[r2SCAN] Zn8SSe7 [P3m1], neutral Se vacancy (site 1 of 7), 48-atom cell, from the pure elements: energy of formation = 4.03 eV
[r2SCAN+rVV10] Ca6FeN5 [P63/mcm], neutral Fe-on-Ca antisite, 24-atom cell, from the pure elements: energy of formation = 2.32 eV
[vdW-DF-C09] HfAgZn [I4mm], neutral H interstitial, 27-atom cell, from the pure elements (remark: doubtful: it includes the strain energy of another functional's geometry): energy of formation = -0.45 eV
[MS-B86bl] V15Rh [#221], neutral rhodium-on-vanadium antisite defect (site 2 of 4), 32-atom cell, Rh-rich (remark: doubtful: it includes the strain energy of another functional's geometry): energy of formation = -1.88 eV
[MS0] Mo3S3Br [R-3], neutral Br vacancy, 28-atom cell, from the pure elements (remark: doubtful: it includes the strain energy of another functional's geometry): energy of formation = 2.90 eV
[PBEsol] Hf2Zr2S5Se3 [#156], neutral native sulfur interstitial, 36-atom cell, from the pure elements (remark: doubtful: it includes the strain energy of another functional's geometry): energy of formation = 0.86 eV
[LDA] YScN2 [#5], neutral nitrogen-site vacancy (site 1 of 3), 36-atom cell, from the pure elements (remark: doubtful: it includes the strain energy of another functional's geometry): energy of formation = 3.79 eV
[r2SCAN] HfCoIn5 [#123], neutral hafnium-on-cobalt antisite defect, 28-atom cell, from the pure elements: energy of formation = 1.45 eV
[LAK] MgYAu2 [P4/mmm], neutral Y vacancy, 32-atom cell, from the pure elements (remark: doubtful: it includes the strain energy of another functional's geometry): energy of formation = 1.15 eV
[r2SCAN] Pt3TeS5, neutral platinum-site vacancy (next to 5 S and 1 Te) in a sheet, 27-atom cell, from the pure elements: energy of formation = 2.55 eV
[optPBE-vdW] Ag8Cu [#164], neutral copper-on-silver antisite defect (site 4 of 4), 36-atom cell, Ag-rich (remark: doubtful: it includes the strain energy of another functional's geometry): energy of formation = -0.18 eV
[r2SCAN] Rh5PtAl6 [#65], neutral rhodium-site vacancy (site 3 of 3), 36-atom cell, from the pure elements: energy of formation = 1.98 eV
[MACE-MPA-0 (machine-learned potential)] Ge4Bi3InTe10 [#6], neutral bismuth-site vacancy (site 3 of 3), 36-atom cell, from the pure elements (remark: doubtful: it includes the strain energy of another functional's geometry): energy of formation = 0.61 eV
[MACE-MPA-0 (machine-learned potential)] Y5Bi4Se [#87], neutral yttrium-site vacancy (next to 4 Bi and 2 Se), 30-atom cell, from the pure elements: energy of formation = 2.32 eV
[r2SCAN] Co4Cu7Al [#8], neutral cobalt-site vacancy (next to 1 Al, 2 Co and 9 Cu), 36-atom cell, from the pure elements (remark: doubtful: it includes the strain energy of another functional's geometry): energy of formation = 0.86 eV
[r2SCAN] H2Cu3O2F4 [#14], neutral oxygen-site vacancy, 44-atom cell, from the pure elements (remark: not the ground state): energy of formation = 3.72 eV
[r2SCAN] dititanium carbide [#164], neutral native carbon interstitial, 27-atom cell, Ti-rich: energy of formation = 0.28 eV
[PBEsol] Ge7Si7C2 [Cm], neutral H interstitial, 32-atom cell, from the pure elements (remark: doubtful: it relaxed to a cell whose proportions differ from the given one's by over 8%): energy of formation = 0.13 eV
[PBEsol] TiMn2O6 [#162], neutral native oxygen interstitial, 27-atom cell, from the pure elements (remark: not the ground state): energy of formation = 3.14 eV
[optB86b-vdW] Hf2TaSe6, neutral Ta-on-Hf antisite in a sheet, 36-atom cell, from the pure elements (remark: doubtful: it includes the strain energy of another functional's geometry): energy of formation = 1.69 eV
[r2SCAN+D3(BJ)] Cs4Au2AsBi [#38], neutral arsenic-site vacancy, 32-atom cell, from the pure elements: energy of formation = 2.73 eV
[r2SCAN+rVV10] Cu2CdSnS3Se [#8], neutral native sulfur interstitial, 32-atom cell, from the pure elements (remark: doubtful: it includes the strain energy of another functional's geometry): energy of formation = 1.50 eV
[PBEsol] Hf3B2Bi [P63/mmc], neutral B vacancy, 36-atom cell, from the pure elements: energy of formation = 1.52 eV
[r2SCAN+SOC] IrCu2Al4 [#65], neutral iridium-site vacancy, 28-atom cell, from the pure elements (remark: doubtful: it includes the strain energy of another functional's geometry): energy of formation = 3.43 eV
[PET-OMat-S (machine-learned potential)] Pt2PdAl [P4/mbm], neutral Pd-on-Al antisite, 32-atom cell, from the pure elements: energy of formation = 3.10 eV
[optB88-vdW] YMn2Ge2 [#139], neutral germanium-site vacancy, 25-atom cell, from the pure elements (remark: doubtful: it includes the strain energy of another functional's geometry): energy of formation = 3.09 eV
[PET-MAD-S 1.6 (machine-learned potential)] Hf6PdGa2 [#189], neutral interstitial argon atom, 27-atom cell, from the pure elements: energy of formation = 6.64 eV
[r2SCAN-L] CsC [#157], neutral native carbon interstitial, 36-atom cell, C-rich (remark: doubtful: it includes the strain energy of another functional's geometry): energy of formation = 0.88 eV
[LDA] ScFeCo2C [#123], neutral carbon-site vacancy, 30-atom cell, from the pure elements (remark: doubtful: it includes the strain energy of another functional's geometry): energy of formation = 2.33 eV
[r2SCAN] TaRhNi4 [F-43m], neutral Ni vacancy, 24-atom cell, from the pure elements: energy of formation = 1.55 eV
[MS0] SrLaPSe [#160], neutral lanthanum-on-strontium antisite defect, 28-atom cell, from the pure elements (remark: doubtful: it includes the strain energy of another functional's geometry): energy of formation = -0.26 eV
[SevenNet-0 (machine-learned potential)] Ca3Au4Zn2In2 [#164], neutral indium-on-gold antisite defect (3-fold site), 33-atom cell, from the pure elements: energy of formation = 0.68 eV